Within PBEsol on HSE06 geometries, the Va_O defect in cubic yttrium oxide [Ia-3, cubic] (charge +1, spin 1/2, about C1 symmetry, nucleus: Y with 5 O at 2.18 to 2.30 Å, 4.25 Å from the atom with the most spin) is found to have a local spin population from Voronoi analysis of 0.199 electrons.